DFT results

Q: What does PBE+D3(BJ) give for alpha-SnO (+3.6% biaxial strain in the (001) plane)?
A: The theoretical bandgap is 0.5 eV.
Experimentally, unstrained SnO (P4/nmm) has a band gap of 0.7 eV (indirect, approximate).

Q: What does DFT-LDA give for Ge1 Ir1 Ni1 Si1 (Pmc2_1) (+1.2% uniaxial strain along [001]) (remark: doubtful)?
A: The strain energy is 1.432 meV/atom.

Task: estimate the DFT (PBEsol) result for TaNBr (P3m1) (at 1.5 GPa).
Answer: electronic DOS in a window of about ±0.4 eV centered on the Fermi energy 0.412 states/eV per atom

Q: What does RPBE give for Ag2 Au1 Pt1 Zn4 (Pmmm)?
A: The electronic DOS in a window of about ±0.2 eV centered on the Fermi energy is 0.287 states/eV per atom.

Task: estimate the revTPSS result for B1 N2 Na3 (P2_1/c) (-1.6% biaxial strain in the (100) plane).
Answer: directional harmonic mean hole mass ⟨1/mh*⟩⁻¹ 2.886 m₀

Q: What does r2SCAN+D3(BJ) give for thorutite (ThTi2O6)?
A: The theoretical direct gap Eg,dir is 3.697 eV.

Q: What does DFT (PBEsol) give for γ-Y2Si2O7 (P2_1/c) (-1.5% biaxial strain in the (001) plane)?
A: The average electron effective mass is 0.52 m₀.

Task: estimate the HSEsol result for ordered Cd0.5Hg0.5S (P-4m2).
Answer: theoretical bandgap 1.1 eV